According to HSE06 hybrid DFT, In$_{5}$NP$_{4}$ in R3m, no. 160 (+3% axial strain along [0001] at fixed cross-section) has a calculated bandgap energy of 0.00 eV.
According to r2SCAN meta-GGA, ordered LiIn$_{0.5}$Ga$_{0.5}$S$_{2}$ in I$\bar{4}$, no. 82 has a calculated bandgap energy of 3.10 eV.
At the HISS+SOC level, VTiTaN$_{3}$ in P3, no. 143 shows a calculated bandgap energy of 0.00 eV.
At the BLYP level, RuCo2NiSi8 in P4/mmm (+1% biaxial strain in the (001) plane) shows a calculated bandgap energy of 0.00 eV.
According to HSE06 hybrid DFT, AuCsS in Cmcm, no. 63 has a calculated bandgap energy of 2.66 eV.
According to DD-RSH-CAM, CaSr$_{2}$S$_{3}$ in P$\bar{3}$m1, no. 164 has a calculated bandgap energy of 4.04 eV.
At the WC level, ordered K$_{0.5}$NaRb$_{0.5}$AgBi in Pm, no. 6 shows a calculated bandgap energy of 0.48 eV.
At the HSE06 hybrid DFT level, ordered NaGaS$_{0.5}$Se$_{1.5}$ in C2, no. 5 shows a calculated bandgap energy of 3.03 eV.